LAK predicts that SnPb₂S₃ (Immm) (+4.5% biaxial strain in the (001) plane) has a volume of 29.1 Å³ per atom.

PBEsol predicts that MoIr (P3̄m1) (on the lattice of RuIr) has a mean distance to the nearest neighbour of 2.598 Å and a mean distance from the Mo site to its 12 nearest neighbours of 2.700 Å.

PBEsol predicts that ordered Si₀.₅Sn₀.₅ (Cm) has a lattice constant a of 16.73 Å, a lattice constant b of 4.561 Å, a lattice constant c of 8.678 Å, a density of 5.761 g/cm³, a mean distance to the nearest neighbour of 2.659 Å and a β of the conventional cell of 116.5 °.

PET-OMAD-S+D3(BJ) (machine-learned potential) gives MgZrTa₂O₈ (Cm) (+1% biaxial strain in the (001) plane) an energy relative to the unstrained cell of 2.070 meV/atom and a mean in-plane stress, positive in tension of 2.696 GPa.